First-principles data

Ga7MgBa2 [P-4m2, no. 115]; r²SCAN; elastic constant (C11): 84.8 GPa; elastic constant (C12): 27.8 GPa; elastic constant (C13): 35.6 GPa; elastic constant (C33): 83.8 GPa; elastic constant (C44): 46.0 GPa; elastic constant (C66): 39.0 GPa
LaSc5Al3 [P63/mcm]; r²SCAN; width of hyperbolic range: 0.00 eV; mean interband ε2 from 800 to 2500 nm: 35
ZrHfSc2O [P4/mmm, no. 123]; r²SCAN; volume: 18.3 Å³ per atom
CuCo5Sc2B2 [P4/mbm, no. 127]; r²SCAN; electrons per atom (filled shells, Sc 3d): 2.0; band centre from the Fermi level (filled shells, Sc 3d): -2.40 eV; electrons per atom (filled shells, Co 3d): 7.9; band centre from the Fermi level (filled shells, Co 3d): -1.88 eV; electrons per atom (filled shells, Cu 3d): 9.7; band centre from the Fermi level (filled shells, Cu 3d): -2.92 eV
MgZrInAl [Pmmm]; r²SCAN; mean Bader basin volume (Mg): 6.3 Å³; mean Bader basin volume (Zr): 19.6 Å³; mean Bader basin volume (In): 29.4 Å³; mean Bader basin volume (Al): 24.0 Å³
Hf2N2S [P63/mmc]; r²SCAN; electron effective mass: 0.45 electron masses
Ca8As5Cl [I-4, no. 82]; r2SCAN+rVV10; hole mass (in the ab plane): 0.58 m_e; hole mass (along c): 0.89 m_e
CrPaTiO6 [P-31c]; r2SCAN+U; magnetisation: 0.34 T
La2BC2 [I4/mmm, no. 139]; r²SCAN; field gradient Vzz (La): 24.1 ×10²¹ V/m²; field gradient's asymmetry (La): 0.00; quadrupole coupling size (La): 120 MHz; highest NQR line (La): 25.7 MHz; field gradient Vzz (B): -3.08 ×10²¹ V/m²; field gradient's asymmetry (B): 0.00
Ru2BaO6 [Pbam, no. 55]; r²SCAN; mean Bader basin volume (Ba): 22.4 Å³; mean Bader basin volume (Ru): 10.0 Å³; mean Bader basin volume (O): 12.3 Å³
Al3CuMg3Ge2 [P-62m, no. 189]; r²SCAN (remark: metallic, and in good metals electrons carry most of the heat); electronic thermal conductivity by Wiedemann Franz at 300 K: 34 W/(m K); bulk over shear modulus: 1.67; longitudinal sound speed: 5.97 km/s; transverse sound speed: 3.45 km/s; mean sound speed: 3.83 km/s; Debye temperature: 441 K; minimum lattice thermal conductivity: 1.1 W/(m K)
Pd3Ca [R-3m, no. 166]; r²SCAN; formation energy: -0.57 eV per atom